clean Ir(111) surface, surface Ir atom (bonded to 9 Ir, and to N of the adsorbate; 0.2 Å above the adsorbate-free surface's top heavy atom) beside reacted N2O (split into N2 (on Ir) and O (on Ir)), coverage 0.98 per nm² by r²SCAN+rVV10 (remark: other products may be lower) -> shortest Ir-Ir bond distance 2.71 Å, maximum bond distance r_max(Ir–Ir) 2.82 Å, iridium–nitrogen bond distance to the adsorbate 1.93 Å